Simulation summary

An H atom (neighbours Ga at 1.66 Å (which has 4 O), Ga at 2.15 Å (4 O); nearest O at 2.47 and 2.52 Å) at an O vacancy holding one H (charge 0; as H on metal; the missing O was bonded to 3 Ga; nearest metals Ga at 2.0 Å, Ga at 2.1 Å, Ga at 2.1 Å, Ga at 3.0 Å and Ga at 3.2 Å) in amorphous Ga₂O₃ was studied in HSE06 on r²SCAN geometries (remark: not checked against measurements; a learned potential made the glass; this form is never the stable one in HSE06), where its isotropic hyperfine coupling a_iso(¹H) equals 3.4 MHz, its ¹H A-tensor principal value (smallest by absolute value) equals 2.0 MHz, its ¹H A-tensor principal value (middle by absolute value) equals 2.3 MHz and its largest-magnitude principal value of the ¹H hyperfine tensor equals 6.1 MHz.

An H atom (neighbours In at 1.88 Å (which has 5 O), Ga at 2.08 Å (3 O), In at 2.32 Å (3 O); nearest O at 2.72 and 2.74 Å) at an O vacancy holding one H (charge 0; as H on metal; the missing O was bonded to 2 In and 1 Ga; nearest metals In at 2.0 Å, In at 2.1 Å, Ga at 2.2 Å, Ga at 3.4 Å and In at 3.5 Å) in a-InGaZnO₄ (cooling rate 270 K/ps) was studied in r2SCAN meta-GGA (remark: not checked against measurements; a learned potential made the glass; the structure isn't a minimum in HSE06; this form is never the stable one in HSE06), where its isotropic hyperfine coupling a_iso(¹H) equals 184 MHz, its ¹H A-tensor principal value (smallest by absolute value) equals 177 MHz, its ¹H A-tensor principal value (middle by absolute value) equals 178 MHz and its largest-magnitude principal value of the ¹H hyperfine tensor equals 196 MHz.